First-principles data

Calculations on the reaction Si-O + HF → Si-F + H-O of one molecule with one Si-O bond in densified SiO2 glass (at one 1.65 Å bond picked for a low transition state, with the attacked Si bonded to 4 O, and the leaving O to 2 Si at an angle of 124° to the bond, in the product) with r2SCAN+rVV10 (remark: the glass is a bond-switching model) yield an interatomic distance from the attacked Si center to the leaving-group O of 3.02 angstrom, a distance between the attacked Si and the F of the molecule of 1.58 angstrom, a r(F_mol···H_transferred) of 2.45 angstrom and a separation between the departing oxygen and the hydrogen being transferred of 0.97 angstrom.
With r2SCAN+rVV10, we obtain for the reaction Si-O + CH3OH → Si-OCH3 + H-O of one molecule with one Si-O bond in organosilica glass (SiCOH) with Si:CH3 = 3:2 (model composition Si27C18O45H54) (at one 1.62 Å bond picked as typical, with the attacked Si bonded to 4 O, and the leaving O to 2 Si at an angle of 145° to the bond, in the product) (remark: the glass is a bond-switching model) an interatomic distance from the attacked Si center to the leaving-group O of 3.76 angstrom, a distance between the attacked Si and the O of the molecule of 1.63 angstrom, a r(O_mol···H_transferred) of 1.60 angstrom and a separation between the departing oxygen and the hydrogen being transferred of 0.99 angstrom.
Calculations on the reaction Si-O + NH3 → Si-NH2 + H-O of one molecule with one Si-O bond in amorphous silicon oxycarbide with 9% C and no H (modelled as Si42C10O64) (at one 1.67 Å bond picked for a low transition state, with the attacked Si bonded to 4 O, and the leaving O to 2 Si at an angle of 158° to the bond, with the molecule beside it, before it reacts) with r2SCAN+rVV10 (remark: the glass is a bond-switching model; other bonds change too) yield an interatomic distance from the attacked Si center to the leaving-group O of 1.67 angstrom, a distance between the attacked Si and the N of the molecule of 5.33 angstrom, a r(N_mol···H_transferred) of 1.02 angstrom and a separation between the departing oxygen and the hydrogen being transferred of 5.18 angstrom.
With r2SCAN+rVV10, we obtain for the reaction Si-O + HF → Si-F + H-O of one molecule with one Si-O bond in amorphous SiO2 with one OH group per six Si atoms (Si36O75H6 model) (at one 1.62 Å bond picked as typical, with the attacked Si bonded to 4 O, and the leaving O to 2 Si at an angle of 131° to the bond, with the molecule beside it, before it reacts) (remark: the glass is a bond-switching model) an interatomic distance from the attacked Si center to the leaving-group O of 1.62 angstrom, a distance between the attacked Si and the F of the molecule of 2.75 angstrom, a r(F_mol···H_transferred) of 0.98 angstrom and a separation between the departing oxygen and the hydrogen being transferred of 3.28 angstrom.
With r2SCAN+rVV10, we obtain for the reaction Si-O + H2O → Si-OH + H-O of one molecule with one Si-O bond in borophosphosilicate glass with a 3:2:14 molar ratio of boron to phosphorus to silicon (model composition Si28B6P4O75) (at one 1.61 Å bond picked as typical, with the attacked Si bonded to 4 O, and the leaving O to 2 Si at an angle of 144° to the bond, in the product) (remark: the glass is a bond-switching model) an interatomic distance from the attacked Si center to the leaving-group O of 3.11 angstrom, a distance between the attacked Si and the O of the molecule of 1.62 angstrom, a r(O_mol···H_transferred) of 1.64 angstrom and a separation between the departing oxygen and the hydrogen being transferred of 0.99 angstrom.
Calculations on the reaction Si-O + NH3 → Si-NH2 + H-O of one molecule with one Si-O bond in Si22C22O33H66 supercell representing low-k OSG (SiCOH) with one terminal methyl per Si (at one 1.63 Å bond picked as typical, with the attacked Si bonded to 3 O and 1 C, and the leaving O to 2 Si at an angle of 148° to the bond, with the molecule beside it, before it reacts) with r2SCAN+rVV10 (remark: the glass is a bond-switching model) yield an interatomic distance from the attacked Si center to the leaving-group O of 1.63 angstrom, a distance between the attacked Si and the N of the molecule of 3.13 angstrom, a r(N_mol···H_transferred) of 1.02 angstrom and a separation between the departing oxygen and the hydrogen being transferred of 2.82 angstrom.
With r2SCAN+rVV10, we obtain for the reaction Si-O + HF → Si-F + H-O of one molecule with one Si-O bond in non-crystalline MgSiO3 (at one 1.61 Å bond picked as typical, with the attacked Si bonded to 4 O, and the leaving O to 2 Si and 1 Mg at angles of 126° and 130° to the bond, with the molecule beside it, before it reacts) (remark: a learned potential made the glass; other bonds change too) an interatomic distance from the attacked Si center to the leaving-group O of 1.61 angstrom, a distance between the attacked Si and the F of the molecule of 3.28 angstrom, a r(F_mol···H_transferred) of 1.20 angstrom and a separation between the departing oxygen and the hydrogen being transferred of 3.31 angstrom.
With r2SCAN+rVV10, we obtain for the reaction Si-O + H2O → Si-OH + H-O of one molecule with one Si-O bond in non-crystalline Al2SiO5 (at one 1.61 Å bond picked for a low transition state, with the attacked Si bonded to 4 O, and the leaving O to 1 Si and 1 Al at an angle of 122° to the bond, in the product) (remark: a learned potential made the glass; other bonds change too; the attacked bond doesn't fully break) an interatomic distance from the attacked Si center to the leaving-group O of 1.74 angstrom, a distance between the attacked Si and the O of the molecule of 2.01 angstrom, a r(O_mol···H_transferred) of 2.12 angstrom and a separation between the departing oxygen and the hydrogen being transferred of 0.97 angstrom.